B19 TiAu (space group Pmma), (100) surface, 4.6 Å film | r2SCAN | mean distance to the nearest neighbour 2.729 Å | distance between the film's outermost nuclei 2.485 Å | shortest distance between two atoms 2.729 Å
Ta3Au2(001) surface (space group No. 139), 7.6 Å thick | r2SCAN | mean distance to the nearest neighbour 2.835 Å | distance between the film's outermost nuclei 6.105 Å | shortest distance between two atoms 2.831 Å
TiTa2W2Mo4 (space group C2/m), (001) surface, 13.4 Å film | r2SCAN | mean distance to the nearest neighbour 2.691 Å | distance between the film's outermost nuclei 11.15 Å | shortest distance between two atoms 2.648 Å
ordered Ga0.25Al0.75P0.25Sb0.75(11-20) surface (space group No. 160), 6.4 Å thick | r2SCAN | mean distance to the nearest neighbour 2.542 Å | distance between the film's outermost nuclei 4.940 Å | shortest distance between two atoms 2.321 Å